compound	space group	expt.	theory	result
titanium indium oxide (Ti3InO)	#63	-	r²SCAN	density 6.12 g/cm³; energy above competing phases 27 meV/atom; cohesive energy 5.12 eV/atom; states at Fermi level 0.49 per eV per atom
strontium zinc arsenide (SrZn2As2)	#164	-	r2SCAN+rVV10	density 5.54 g/cm³; energy above competing phases -91 meV/atom; cohesive energy 3.10 eV/atom
copper magnesium aluminum selenide (CuMg2AlSe4)	#82	-	r²SCAN	density 3.97 g/cm³; energy above competing phases 15 meV/atom; cohesive energy 3.73 eV/atom
CdAlSbTe	#160	-	r²SCAN	density 5.04 g/cm³; energy above competing phases 18 meV/atom; cohesive energy 2.77 eV/atom
Ni2FeSbO6	#146	-	r²SCAN	density 6.25 g/cm³; energy above competing phases 31 meV/atom; cohesive energy 4.80 eV/atom
La2Zr2O7	Fd-3m	density 5940 kg/m³	r²SCAN	density 6.01 g/cm³; energy above competing phases -57 meV/atom; cohesive energy 7.36 eV/atom
ordered CaHg0.5Cd0.5S2	#121	-	r2SCAN+rVV10	density 3.88 g/cm³; energy above competing phases 218 meV/atom; cohesive energy 3.63 eV/atom
titanium nickel phosphide (TiNiP2)	#194	-	r²SCAN	density 5.09 g/cm³; energy above competing phases 111 meV/atom; cohesive energy 4.83 eV/atom; states at Fermi level 0.53 per eV per atom
yttrium nickel germanide (YNiGe)	#62	-	r²SCAN	density 6.91 g/cm³; energy above competing phases -35 meV/atom; cohesive energy 5.05 eV/atom; states at Fermi level 0.54 per eV per atom
anti-CdI2-type Ti2O	-	density 5 g/cm³ (hexagonal, X-ray density)	r2SCAN+D4	density 5.13 g/cm³; energy above competing phases 9 meV/atom; states at Fermi level 0.31 per eV per atom
indium bismuth arsenide (In4Bi3As)	#215	-	r2SCAN+rVV10	density 6.85 g/cm³; energy above competing phases 30 meV/atom; cohesive energy 2.75 eV/atom; states at Fermi level 0.02 per eV per atom
intermetallic Sr4RuPd	#15	-	r²SCAN	density 4.67 g/cm³; energy above competing phases 210 meV/atom; cohesive energy 2.96 eV/atom; states at Fermi level 0.55 per eV per atom
iron cobalt germanide (FeCo3Ge)	#63	-	r2SCAN+rVV10	density 8.96 g/cm³; energy above competing phases 37 meV/atom; cohesive energy 4.93 eV/atom; states at Fermi level 0.52 per eV per atom
manganese palladium arsenide (MnPd2As)	#225	-	r²SCAN	density 9.30 g/cm³; energy above competing phases 105 meV/atom; cohesive energy 3.93 eV/atom; states at Fermi level 0.39 per eV per atom
CaPbTi2O6	Amm2	-	r²SCAN	density 5.72 g/cm³; energy above competing phases 13 meV/atom; cohesive energy 6.11 eV/atom
samarium nickel silicide (Sm3NiSi2)	#62	-	PBEsol	density 7.05 g/cm³; energy above competing phases -15 meV/atom; states at Fermi level 0.90 per eV per atom
AgAlSnSe4	I-4	-	r2SCAN+rVV10	density 5.06 g/cm³; energy above competing phases 14 meV/atom; cohesive energy 3.61 eV/atom
titanium vanadium oxide (Ti2VO4)	#91	-	r2SCAN+U	density 4.42 g/cm³; energy above competing phases 55 meV/atom
titanium niobium nitride (Ti4NbN4)	#87	-	r²SCAN	density 5.89 g/cm³; energy above competing phases 31 meV/atom; cohesive energy 6.63 eV/atom; states at Fermi level 0.43 per eV per atom
In3PTe3	#31	-	r²SCAN	density 5.37 g/cm³; energy above competing phases 19 meV/atom; cohesive energy 2.90 eV/atom
strontium zirconium telluride (SrZr4Te8)	#12	-	r2SCAN+rVV10	density 5.51 g/cm³; energy above competing phases 44 meV/atom; cohesive energy 4.71 eV/atom; states at Fermi level 0.42 per eV per atom
intermetallic Pd4Ag3	#71	-	revTPSS	density 11.57 g/cm³; states at Fermi level 0.60 per eV per atom
scandium zirconium nitride (ScZr5N4)	#12	-	r²SCAN	density 6.38 g/cm³; energy above competing phases 66 meV/atom; cohesive energy 6.77 eV/atom; states at Fermi level 0.39 per eV per atom
Sc3SeS2	P63/mmc	-	r²SCAN	density 4.15 g/cm³; energy above competing phases 28 meV/atom; cohesive energy 5.44 eV/atom; states at Fermi level 0.63 per eV per atom